Computed values

Compound & Symmetry & Case & Functional & Remark & Result \\
\hline
dissociative (e,2e) reaction of gas-phase TiOI leading to neutral TiO and the I⁺ ion & - & - & ωB97M-V//ωB97X-D3(BJ) & not checked against measurements; includes a large, rough spin-orbit shift & thermodynamic threshold energy at 0 K 13.62 eV \\
tetragonal (P42/nmc) ZrO2 with Y on 6.25% of the cation sites, Si on 3.12% of the cation sites and compensating vacancies on 1.56% of the O sites & - & stress-free, one quasi-random Zr29Y2SiO63 cell & DFT (LDA) & the same calculation in r2SCAN+rVV10 missed its lab check & ΔE relative to the polar Pca2_1 phase -45.6 meV per formula unit \\
β-gallium oxide & C2/m, No. 12 & C interstitial ($\mathrm{C_{i}}$), charge +4, Cs symmetry, local vibrational mode: the highest of 4 found about its light atoms, mainly a stretch of O-C & DFT-r2SCAN & its lab check passed, but had no case like this; further local modes may be missing & harmonic isotope shift ν(¹³C) − ν(¹²C) for substitution of the defect C atom -41.2 cm-1; change in harmonic vibrational frequency on ¹⁸O labelling of one ¹⁶O lying 1.29 Å from the C of the defect -13.6 cm-1 \\
amorphous gallium zinc oxide with an atomic Ga:Zn ratio of 5:1 & - & H atom (of a hydroxyl; nearest O at 0.974 and 2.15 Å; its O has Ga at 1.92 Å (which has 4 O), Ga at 2.17 Å (4 O)) at interstitial H (charge -1; as a hydroxyl; nearest metals Ga at 2.3 Å, Zn at 2.4 Å, Ga at 2.5 Å, Ga at 2.6 Å and Ga at 2.7 Å) & LAK on r²SCAN geometries & such values missed their lab check, which had only other elements; a learned potential made the glass; metals trap two of the electrons, and in HSE06 such forms are almost never as stable as charge +1; includes a lasting rearrangement of the glass & C_Q (e²qQ/h) of ²H 0.271 MHz; quadrupolar asymmetry 0.06 \\
an adlayer of C6H6 on Si-terminated Mo5Si3(110) & - & 1.68 nm² cell & rev-vdW-DF2 & - & work function Φ at 4.2 nm⁻² 4.27 eV; Δq$_{Bader}$ per adsorbate (mean, negative for electron gain) at 4.2 nm⁻² -0.21 e \\
a-Al$_2$O$_3$ with a surface OH coverage of 7.2 per nm² & - & reaction O-H* + SnCl4 → O-SnCl3* + HCl, 1.11 nm² supercell & HSE06-D3(BJ)//r²SCAN+rVV10 & not checked against measurements; one patch of a glass that a learned potential made; other bonds change too; the slab has a lower form & reaction energy from the separated reactants to the separated products -0.45 eV \\
migration of the H atom from a deeper site toward the Si-terminated (111) surface of CoSi$_2$ & - & the most weakly bound atom of an adsorbed layer of 10.1 H atoms/nm² (5 per cell), with the others left on the surface, from its most stable site 2.58 to 5.16 Å deep to that up to 2.58 Å deep, no tunneling & BEEF-vdW + harmonic transition-state theory on rescaled rev-vdW-DF2 geometries and vibrations & not checked against measurements; the thin clean slab is slightly more stable with its upper planes slid & log₁₀(k/s⁻¹) at 200 °C 10.5; log₁₀(k/s⁻¹) at 300 °C 10.9; log₁₀(k/s⁻¹) at 400 °C 11.3 \\
gas-phase reaction Al(CH3)3 + Si(OH)(OSiH3)3 → Al(OSi(OSiH3)3)(CH3)2 + CH4 & - & second reactant: a molecular model of a lone silanol; surface modeled: silica & transition-state theory with Eckart tunneling on ωB97M-V//ωB97X-D3(BJ) & not checked against measurements; overstated, as the saddle lies below the reactants & base-10 logarithm of the limiting high-pressure rate constant k$_∞$ in cm³ molecule⁻¹ s⁻¹ at 100 °C -12.9; base-10 logarithm of the limiting high-pressure rate constant k$_∞$ in cm³ molecule⁻¹ s⁻¹ at 200 °C -13.6; base-10 logarithm of the limiting high-pressure rate constant k$_∞$ in cm³ molecule⁻¹ s⁻¹ at 300 °C -14.1; base-10 logarithm of the limiting high-pressure rate constant k$_∞$ in cm³ molecule⁻¹ s⁻¹ at 400 °C -14.3 \\